Simulation summary

When Pd4SiGe3 in Pm is calculated with MACE-MPA-0 (machine-learned potential) (remark: without LO-TO splitting), the highest phonon wavenumber at q = 0 (without LO–TO splitting) is 290 cm-1.